CsBe2(BO3)F2 [R32] by r²SCAN shifted to the HSE06 gap → refractive index at 589 nm (E ⊥ c) 1.52, refractive index n_c at 589 nm 1.48
K2NbBr4F2 [C2/m] by r²SCAN+rVV10 shifted to the HSE06 gap → index of refraction at 589 nm along a principal axis tilted 8° from a 1.71, refractive index along the b axis at 589 nm 1.89, n(589 nm) nearly ⊥ ab 1.90